Calculated properties

At the r2SCAN+rVV10 level, Rb2Si2S5 in C2/c, #15 shows an energy of formation of -1.2 eV per atom. According to r2SCAN+rVV10, Y2AgBi4 in P-4m2, #115 has an energy of formation of -0.6 eV per atom. According to DFT (r2SCAN), Sc4C2TeSe in P-6m2 has an energy of formation of -1.2 eV per atom. At the r2SCAN+U level, YCo3O6 in C2/m, #12 shows an energy of formation of -1.9 eV per atom. At the DFT (r2SCAN) level, BiMgPaO6 in P312, #149 shows an energy of formation of -2.5 eV per atom. At the DFT (r2SCAN) level, Na4EuGe2S6 in C2, #5 shows an energy of formation of -1.3 eV per atom. At the r2SCAN+rVV10 level, PuI2F in R3m, #160 shows an energy of formation of -2.4 eV per atom. At the DFT (r2SCAN) level, Ni9RuGa2 in P4/mmm, #123 shows an energy of formation of -0.2 eV per atom. According to r2SCAN+rVV10, CsAcSnS3 in P2_1/m, #11 has an energy of formation of -1.6 eV per atom. At the DFT (r2SCAN) level, CdVO3F in P2_1/m, #11 shows an energy of formation of -2.3 eV per atom. At the DFT (r2SCAN) level, LaMg8Ag4 in I4/mmm, #139 shows an energy of formation of -0.2 eV per atom. At the DFT (r2SCAN) level, TiAgIn2 in P4/mmm, #123 shows an energy of formation of -0.2 eV per atom.